DFT results

clean RuAl(110) slab, Br atom (in BrSi; bonded to Si) of reacted SiBr4 (split into BrSi (on Ru), 2 × Br (on Al and Ru) and Br (on Ru)), surface coverage 1.00 nm⁻² / RPBE ΔSCF on r²SCAN+rVV10 geometries (remark: its lab check passed, but had no case like this; other products may be lower) / binding energy of the Br 3d5/2 photoemission line (zero at the Fermi level, calibrated using one measured line): 69.36 eV
amorphous Al₂O₃ with a surface OH density of 7.2 nm⁻², Br atom (bonded to Hf; one of 3 alike) of intact adsorbed HfBr4, surface coverage 0.90 nm⁻² / r²SCAN ΔSCF on r²SCAN+rVV10 geometries (remark: its lab check passed, but had no case like this; one small patch, and a learned potential made the glass; the surface is metastable, as it has a lower form; a bond of the surface opens) / Br 3d5/2 XPS binding energy referred to the vacuum level of the surface before adsorption and calibrated to a single measured peak: 73.15 eV
pristine Mo(110), Br atom (bonded to 3 Mo of the surface) of reacted HBr (split into Br (on Mo) and H (on Mo)), surface coverage 0.89 nm⁻² / RPBE ΔSCF on r²SCAN+rVV10 geometries (remark: other products may be lower) / binding energy of the Br 3d5/2 photoemission line (zero at the Fermi level, calibrated using one measured line): 69.76 eV
bare (0001) face of beta-Si₃N₄, Br atom (bonded to H, and to Si of the surface) of intact adsorbed HBr, surface coverage 0.67 nm⁻² / PBEsol ΔSCF on r²SCAN+rVV10 geometries (remark: its lab check passed, but had no case like this; the surface is metastable, as it has a lower form; at best metastable, as a reacted form is lower) / Br 3d5/2 XPS binding energy referred to the vacuum level of the surface before adsorption and calibrated to a single measured peak: 77.35 eV
bare GaN(10-10), Br atom (bonded to Ga of the surface) of reacted HBr (split into Br (on Ga) and H (on N)), coverage 1.01 per nm² / PBEsol ΔSCF on r²SCAN+rVV10 geometries (remark: its lab check passed, but had no case like this; other products may be lower) / Br 3d5/2 XPS binding energy referred to the vacuum level of the surface before adsorption and calibrated to a single measured peak: 73.76 eV
pristine Ru(0001), Br atom (bonded to 3 Ru of the surface; one of 2 alike) of reacted Br2 (split into 2 × Br (on Ru)), surface coverage 0.99 nm⁻² / RPBE ΔSCF on r²SCAN+rVV10 geometries (remark: other products may be lower) / binding energy of the Br 3d5/2 photoemission line (zero at the Fermi level, calibrated using one measured line): 69.39 eV
pristine NiSi(010) in the Pnma setting with b as the smallest lattice parameter, Br atom (bonded to Si, and to Ni of the surface) of intact adsorbed SiBr4, surface coverage 0.89 nm⁻² / PBEsol ΔSCF on r²SCAN+rVV10 geometries (remark: its lab check passed, but had no case like this; the thin slab distorts; the surface is metastable, as it has a lower form; at best metastable, as a reacted form is lower) / binding energy of the Br 3d5/2 photoemission line (zero at the Fermi level, calibrated using one measured line): 70.42 eV
pristine Co(0001), Br atom (bonded to 3 Co of the surface) of reacted HBr (split into Br (on Co) and H (on Co)), surface coverage 1.19 nm⁻² / PBEsol ΔSCF on r²SCAN+rVV10 geometries (remark: other products may be lower) / binding energy of the Br 3d5/2 photoemission line (zero at the Fermi level, calibrated using one measured line): 69.08 eV
hydroxylated monoclinic HfO2(-111), with 2.3 terminal OH and 2.3 bridging OH per nm², Br atom (bonded to H, and to Hf of the surface; donating an H bond to O) of intact adsorbed HBr, coverage 0.76 per nm² / PBEsol ΔSCF on r²SCAN+rVV10 geometries (remark: its lab check passed, but had no case like this; at best metastable, as a reacted form is lower) / Br 3d5/2 XPS binding energy referred to the vacuum level of the surface before adsorption and calibrated to a single measured peak: 74.98 eV
amorphous SiO₂ with a surface Si-CH₃ density of 4.1 nm⁻², Br atom (bonded to Hf; one of 4 alike) of intact adsorbed HfBr4, surface coverage 0.69 nm⁻² / PBEsol ΔSCF on r²SCAN+rVV10 geometries (remark: its lab check passed, but had no case like this; one small patch, and a learned potential made the glass) / Br 3d5/2 XPS binding energy referred to the vacuum level of the surface before adsorption and calibrated to a single measured peak: 73.44 eV
pristine Cu(111), Br atom (bonded to 3 Cu of the surface) of adsorbed atomic Br, surface coverage 1.14 nm⁻² / r²SCAN ΔSCF on r²SCAN+rVV10 geometries / binding energy of the Br 3d5/2 photoemission line (zero at the Fermi level, calibrated using one measured line): 68.74 eV
bare NiAl(110), Br atom (bonded to Al and 2 Ni of the surface) of reacted HBr (split into Br (on Al and Ni) and H (on Ni)), coverage 1.08 per nm² / r²SCAN ΔSCF on r²SCAN+rVV10 geometries (remark: its lab check passed, but had no case like this; other products may be lower) / binding energy of the Br 3d5/2 photoemission line (zero at the Fermi level, calibrated using one measured line): 69.23 eV